GGA-PBEsol gives Ag2 Se1 Sr1 Te1 (P3m1) a lowest optical phonon at the zone centre (negative if imaginary) of 39.99 cm⁻¹. MACE-MPA-0 (machine-learned potential) predicts that Ca2ScBiO6 (R-3) has a lowest optical phonon at the zone centre (negative if imaginary) of 63.80 cm⁻¹. PET-OMAD-S (machine-learned potential) gives Al5 In1 Pd3 Ru3 (Cmm2) a lowest optical phonon at the zone centre (negative if imaginary) of 70.84 cm⁻¹. r2SCAN meta-GGA gives Ir1 Mo1 Nb2 (Fm3̄m) a lowest optical phonon at the zone centre (negative if imaginary) of 140.2 cm⁻¹. GGA-PBEsol predicts that Co8 Ta1 Ti1 W2 (P3m1) has a lowest optical phonon at the zone centre (negative if imaginary) of 24.81 cm⁻¹. MACE-MPA-0 (machine-learned potential) predicts that Hf7 Si1 (I4/mmm) has a lowest optical phonon at the zone centre (negative if imaginary) of -67.64 cm⁻¹. GGA-PBEsol gives Ag6 Mn1 Ni5 (Immm) a lowest optical phonon at the zone centre (negative if imaginary) of 79.49 cm⁻¹. GGA-PBEsol gives O8 Si3 Sn1 (C2) a lowest optical phonon at the zone centre (negative if imaginary) of 62.19 cm⁻¹, a mean electronic relative permittivity of 2.524 and a long-wavelength refractive index (mean over directions) of 1.589.